DFT results

formula  symmetry  case  functional  remark  ΔE_sub [eV]
monoclinic In4BSb5  Cm  Ga-on-In substitution (site 1 of 2), 1 in every 12 substituted  HSE06  -  -0.06
trigonal Sn3ZrS5Te3  P3m1  I-on-S substitution (site 1 of 5), 1 in every 15 substituted  r²SCAN+SOC  doubtful: it includes the strain energy of another functional's geometry  0.07
Mg3Sc2Au2Zn  P-4m2  Ni substituting for Zn, 1 in 4  PBEsol  -  0.22
cubic CuSbTe  P213  S-on-Te substitution, 1 in every 8 substituted  HSE06  doubtful: it includes the strain energy of another functional's geometry  0.00
orthorhombic Sn4GeSi3  Amm2  Al-on-Ge substitution, 1 in every 4 substituted  LDA  doubtful: it includes the strain energy of another functional's geometry  0.54
monoclinic GeSi7  P2/c  P-on-Ge substitution, 1 in every 4 substituted  HSE06  doubtful: it includes the strain energy of another functional's geometry  0.43
Na3Bi  P-3c1  Ge substituting for Bi, 1 in 6  SCAN+rVV10  doubtful: it includes the strain energy of another functional's geometry  1.82
monoclinic Cu2NaK3As2  Pm  Pb-on-Na substitution, 1 in every 4 substituted  PBEsol  doubtful  1.10
monoclinic Al2In3As2Sb3  Cm  Zn-on-Al substitution (site 2 of 2), 1 in every 6 substituted  r2SCAN  -  0.34
Hf3Te2  I4/mmm  Mo substituting for Hf (13-fold site), 1 in 15  MS-B86bl  doubtful: it includes the strain energy of another functional's geometry  1.23
orthorhombic AlAgRuMo5  Pmm2  Si-on-Al substitution, 1 in every 4 substituted  HSE06  -  -0.20
monoclinic calcium monoaluminate  P21/m  Sc-on-Ca substitution, 1 in every 4 substituted  PET-OMat-S (machine-learned potential)  -  1.45
trigonal Nb5Ta4  P-3m1  Pb-on-Ta substitution (next to 8 Nb), 1 in every 16 substituted  PBEsol  -  0.59
monoclinic Sn5Pd2La4  C2/m  Y-on-La substitution (15-fold site), 1 in every 12 substituted  vdW-DF-C09  doubtful: it includes the strain energy of another functional's geometry  0.22
CsCl-type InRh  Pm-3m  Sb-on-In substitution, 1 in every 16 substituted  PET-OMat-S (machine-learned potential)  -  0.70
cubic Co5Hf  F-43m  Cu-on-Co substitution (16-fold site), 1 in every 20 substituted  SevenNet-l3i5 (machine-learned potential)  -  -0.09